Simulation summary

Formula & Space group & Method & Result \\
\hline
Ta5Ga2Ge & I4/mcm & DFT-r2SCAN & unscreened plasma frequency 2.90 eV; rms Fermi velocity ⟨v_F²⟩^(1/2) 3.05 ×10⁵ m/s; figure of merit ρ_0λ 19.5 ×10⁻¹⁶ Ω m²; smallest principal plasma frequency 2.54 eV; maximum plasma energy ħω_p 3.51 eV; product of resistivity and electron mean free path along the most favourable axis 15.1 ×10⁻¹⁶ Ω m² \\
ScPdAl2 & Cmcm & DFT-r2SCAN & DOS(E_F) 0.42 per eV per atom \\
La2CoNi3Si4 & P-4m2 & DFT-r2SCAN & net magnetic moment μ 0.17 μB/atom \\
Na2Sn3Cl8 & C2/m & r2SCAN+rVV10 & V/N 28.2 Å³ per atom \\
GdThTe4 & Imm2 & r2SCAN+rVV10 & per-atom electron population of the occupied Te(5s) states 1.7; occupied Te 5s band center relative to the Fermi level -11.33 eV; per-atom electron population of the occupied Te(5p) states 4.3; occupied Te 5p band center relative to the Fermi level -2.97 eV \\
Ca2MnGe2 & C2/m & DFT-r2SCAN & mean Bader atomic volume of calcium 14.9 Å3; mean Bader atomic volume of manganese 17.8 Å3; mean Bader atomic volume of germanium 32.4 Å3 \\
TiFe2Al5 & I4/mmm & DFT-r2SCAN & ε″ (interband, 3 eV) 15; ε″ (interband, 5 eV) 12 \\
Fe2P2O7 & C2/m & r2SCAN+U & formation enthalpy -2.15 eV atom⁻¹ \\